DFT results

crystal, case, theory, remark, Ga 1s XPS binding energy shift (initial-state approximation) referenced to the mean of all Ga sites in the defect-free film [eV], initial-state Ga 1s core-level binding energy shift relative to the same atom in the defect-free structure [eV]
amorphous InGaZnO4 of low density (4.75 g/cm³), "Ga atom (bonded to 4 O; 3.95 Å from the defect) at an O vacancy holding two H (charge +2; as one H on metal and a hydroxyl; the missing O was bonded to 1 Ga and 2 Zn; nearest metals Ga at 1.8 Å, Zn at 2.5 Å, Zn at 2.8 Å, In at 3.1 Å and Ga at 3.7 Å)", DFT (r2SCAN), "not checked against measurements; a learned potential made the glass; without the cell's charged background, about 0.2 eV higher per unit of positive charge; with the core hole its sign may differ", -0.25, 0.29